| crystal | symmetry | method | largest electronic linear electro-optic coefficient r^el [pm/V] |
|---|---|---|---|
| Ag2AsOF5 | Imm2 | DFT (r2SCAN) | 1.34 |
| As2Hf2O12S | Cc, No. 9 | DFT (r2SCAN) | 0.21 |
| Wadsley–Roth Nb9O25P | I-4, No. 82 | DFT (r2SCAN) | 0.16 |
| BeO6P2 | C222_1, No. 20 | DFT (r2SCAN) | 0.23 |
| NH4In(HPO3)2 | P63mc | r2SCAN and r2SCAN+rVV10 | 0.16 |
| AuCu2PS4 | I-42m, No. 121 | DFT (r2SCAN) | 1.65 |
| lead zirconium oxide PbZrO3 | Amm2, No. 38 | DFT (r2SCAN) | 0.87 |
| ordered GeTe0.25Se0.75 | Pmn2_1, No. 31 | r2SCAN and r2SCAN+rVV10 | 8.11 |
| barium strontium titanium oxide Ba3SrTi4O12 | I4mm, No. 107 | DFT (r2SCAN) | 2.03 |
| Ag4S4Si | C2, No. 5 | DFT (r2SCAN) | 5.62 |
| Ag3AsS4 | I-42m, No. 121 | DFT (r2SCAN) | 4.68 |
| orthorhombic perovskite BaO3Ti | - | DFT (r2SCAN) | 2.99 |